Computed values

According to HSE, Ta substituting for Hf (Ta_Hf) in o-HfO2 (space group #29) (charge -2, spin 1/2, about C1 symmetry, nucleus: Hf with 7 O at 2.04 to 2.24 Å, 3.38 Å from the atom with the most spin) (remark: hardly checked against measurements for such a metal; this charge is never the stable one; the electron may be partly the host's own; the isotropic part lacks core polarization) has a ¹⁷⁷Hf principal hyperfine coupling constant (smallest in magnitude) of 25.6 MHz, a hafnium-177 hyperfine interaction tensor eigenvalue with the middle absolute value of 27.3 MHz and a largest-magnitude principal value of the ¹⁷⁷Hf hyperfine tensor of 28.0 MHz.